Computed values

r2SCAN meta-GGA gives an In atom (with a share of the trapped electrons; neighbours O at 2.08, 2.09 and 2.18 Å; nearest metal Ga at 2.60 Å; 2.91 Å from the defect) at interstitial H (charge -1; as a hydroxyl; nearest metals Zn at 2.3 Å, In at 2.6 Å, Zn at 2.9 Å, In at 2.9 Å and Ga at 2.9 Å) in amorphous InGaZnO4 with a low mass density of 5.53 g cm⁻³ (remark: not checked against measurements; a learned potential made the glass; metals trap two of the electrons, and in HSE06 such forms are almost never as stable as charge +1; without the cell's charged background, about 0.2 eV higher per unit of positive charge; with the core hole its sign may differ) an initial-state In 1s binding-energy shift (relative to its element's mean in the defect-free film) of 0.14 eV and an initial-state In 1s binding-energy shift (relative to the same atom without the defect) of 0.01 eV.